Calculated properties

Crystal & Space group & Case & Method & Result \\
\hline
Cs2HgSnS4 & P21/c, monoclinic & - & r²SCAN+rVV10 & volume 32.8 Å³/atom \\
Pt2Ge & P-3 & - & r²SCAN & volume 15.6 Å³/atom \\
BeTe & F-43m, cubic & interstitial H & the study of a defect in HSE06 (with r²SCAN+rVV10's lattice and size correction) & defect's donor level by HSE06, below the conduction-band bottom 1.79 eV; defect's acceptor level by HSE06, above the valence-band top 0.88 eV; defect's deepest level by HSE06, from the nearer band edge 0.88 eV; formation energy of interstitial H⁺ at the valence-band top, from H2 gas, by HSE06 1.55 eV \\
LuTa3O9 & Pmc21, orthorhombic & - & r²SCAN & volume 12.9 Å³/atom \\
Ca4MgO5 & R-3m, rhombohedral & - & NEVPT2 & energy of Ni²⁺'s ³T2 band 0.88 eV; energy of Ni²⁺'s ³T1(F) band 1.50 eV; energy of Ni²⁺'s ³T1(P) band 3.15 eV \\
Sc4Hf3S12 & C2/m, monoclinic & - & G0W0 with spin-orbit coupling & calculated band gap 2.47 eV \\
Fe2TiSi & Cm, monoclinic & - & r²SCAN & shear modulus 106 GPa; Young's modulus 264 GPa \\
SmF3 & Pnma & (101) surface & r²SCAN & surface energy 0.70 J/m2 \\